Simulation summary

InNbF6 (Fm-3m) by PBEsol (remark: doubtful) => CBM effective mass 6.19 m_e
AuCuSb2 (Amm2) by MS-PBEl => electronic density of states near the Fermi level (within about 0.2 eV) 0.322 states/eV per atom, avg. Fermi velocity vF 7.970 10⁵ m/s